{"compound": "hexagonal La2O3", "space_group": "P-3m1", "system": "interstitial N, in the growth that favours it most", "method": "r2SCAN with HSE06 band edges", "remark": "further charges may be stable", "formation energy with Fermi level at valence band top (charge +3) [eV]": -0.38, "formation energy with Fermi level at valence band top (charge +2) [eV]": 0.75, "formation energy with Fermi level at valence band top (charge +1) [eV]": 2.40, "formation energy with Fermi level at valence band top (charge 0) [eV]": 4.54, "formation energy with Fermi level at valence band top (charge -1) [eV]": 7.00, "formation energy with Fermi level at valence band top (charge -2) [eV]": 10.88}
{"compound": "ErAu", "space_group": "Pm-3m", "system": "(111) surface, ending in half a plane of Au over Er", "method": "r²SCAN", "outer atoms move out from slab middle (Au) [Å]": -0.39}
{"compound": "ZnCd3Te4", "space_group": "P-43m", "system": "zinc vacancy diffusion, ion charge: 2, path: the easiest", "method": "HSE06 on a learned potential's paths", "migration barrier by its own sites alone [eV]": 1.42}
{"compound": "barium monogermanide(001) slab", "space_group": "Cmcm", "system": "terminated by BaGe over BaGe", "method": "r²SCAN", "outer atoms move out from slab middle (Ba) [Å]": 0.27, "outer atoms move out from slab middle (Ge) [Å]": -0.14}
{"compound": "monoclinic HfO2", "space_group": "P21/c", "system": "Sc on Hf's site next to Ti on Hf's site", "method": "HSE", "binding energy (positive if they attract) (Sc_Hf(0) + Ti_Hf(0) → Sc_Hf–Ti_Hf(0)) [eV]": 0.08, "binding energy (positive if they attract) (Sc_Hf(-1) + Ti_Hf(0) → Sc_Hf–Ti_Hf(-1)) [eV]": 0.11, "binding energy (positive if they attract) (Sc_Hf(-1) + Ti_Hf(-1) → Sc_Hf–Ti_Hf(-2)) [eV]": -0.18, "binding energy (positive if they attract) (Sc_Hf(-1) + Ti_Hf(-2) → Sc_Hf–Ti_Hf(-3)) [eV]": -0.34}
{"compound": "Nb13CuO33(001) slab", "space_group": "C2/m", "system": "terminated by a half-occupied layer of NbO over O", "method": "r²SCAN", "filled surface states above valence top [eV]": 0.48, "empty surface states below conduction bottom [eV]": 0.43, "tensile surface stress averaged over directions [N/m]": 0.8}
{"compound": "PaCs2F7(10-1) slab", "space_group": "C2/c", "system": "terminated by F over Cs, from the bulk band edges", "method": "r²SCAN", "electron affinity [eV]": 3.05}
{"compound": "A15 Cr3Ge(100) slab", "system": "terminated by Cr over Cr2Ge and, on the other side, terminated by Cr2Ge over Cr", "method": "r²SCAN", "mean surface energy [J/m²]": 1.60, "mean tensile surface stress averaged over directions [N/m]": -1.5}
{"compound": "Mg2Ca2GeSi", "space_group": "P4mm", "system": "Li_Ca, 1b position, fractional coordinates 0.5, 0.5, 0.31, optimal growth conditions for forming the defect", "method": "r2SCAN with HSE06 band edges", "formation energy with Fermi level at valence band top (charge 0) [eV]": 0.48, "formation energy with Fermi level at valence band top (charge -1) [eV]": 0.50}
{"compound": "Zr7Ba2O16(10-11) slab", "space_group": "R-3", "system": "terminated by Zr over O", "method": "r²SCAN", "theoretical gap at face [eV]": 3.34}
{"compound": "BeSiAsP", "space_group": "I212121", "system": "P vacancy", "method": "r2SCAN with HSE06 band edges", "emission width at 300 K (hole capture at charge 0) [eV]": 0.26}
{"compound": "RhTiSi", "space_group": "Pnma", "system": "neutral V_Rh, Rh-rich", "method": "r²SCAN", "unrelaxed formation energy [eV]": 3.35, "change of net moment [μB]": 0.0}